Q: What does the Bethe-Salpeter equation for an X-ray absorption spectrum (on r²SCAN's bands) give for orthorhombic Pr3O4Br in Cmcm (element: O, site: O2) (remark: at one of O's 3 sites)?
A: The Bethe–Salpeter O 1s photoabsorption cross section at the lowest-energy peak is 2.56 Mb.

Task: estimate the the Bethe-Salpeter equation for an X-ray absorption spectrum (on r²SCAN's bands) result for monoclinic In8Ba8O19 in Cm (remark: at one of O's 11 sites).
Answer: Bethe–Salpeter O 1s photoabsorption cross section at the lowest-energy peak 1.53 Mb